Simulation summary

formula  symmetry  system  method  remark  result
MoSi₂ (molybdenum disilicide)  I4/mmm  free-standing (001) slab, 1.17 nm thick,, 9 atomic planes, both surfaces ending in Si 1.29 Å above the adjacent Mo plane as cut, ordered Cl overlayer adsorbed on the upper surface at a coverage of 9.7 atoms nm⁻²  RPBE on rescaled r²SCAN geometries  not checked against measurements; the adsorbed atoms are so close that they probably repel and overlap  adsorption energy per Cl atom (against ½ Cl2, negative if bound, without zero-point energy) -1.74 eV
H atom loss from gaseous MoH₄ to form MoH₃  -  -  CCSD(T)//ωB97X-D3(BJ)  not checked against measurements  bond dissociation energy at 0 K 2.45 eV